Calculated properties

We ran HSE on monoclinic KCa2NpBr8 in P2/m, No. 10 and found that its calculated least direct gap is 3.84 eV.
When Ba2TeSe5 in Cm is calculated with HSE, the calculated least direct gap is 1.06 eV, the calculated band gap with spin-orbit coupling is 0.99 eV and the calculated least direct gap with spin-orbit coupling is 1.05 eV.
When YCrTaO6 in P-31c is calculated with HSE, the calculated least direct gap is 2.40 eV and the calculated band gap with spin-orbit coupling is 2.23 eV.
We ran HSE on Li3Np3TiS8 in R-3m and found that its calculated least direct gap is 0.37 eV.
We ran r2SCAN+U+rVV10 on tetragonal K3Mn2Br5Cl2 in I4/mmm, No. 139 and found that its calculated least direct gap is 4.22 eV.
We ran HSE on monoclinic KHgNiCl6 in C2, No. 5 and found that its calculated least direct gap is 0.66 eV and its calculated band gap with spin-orbit coupling is 0.56 eV.
When luzonite-type In0.25Ga0.75P in P-43m, No. 215 is calculated with GW (G0W0 from r2SCAN), the calculated least direct gap is 2.19 eV, the quasiparticle weight at valence top is 0.77, the quasiparticle weight at conduction bottom is 0.79, the calculated band gap with spin-orbit coupling is 2.16 eV and the calculated least direct gap with spin-orbit coupling is 2.16 eV.
When monoclinic K3PmY2Te6 in C2/m, No. 12 is calculated with HSE (remark: 4f levels left out), the calculated least direct gap is 2.57 eV, the calculated band gap with spin-orbit coupling is 1.64 eV and the calculated least direct gap with spin-orbit coupling is 2.45 eV.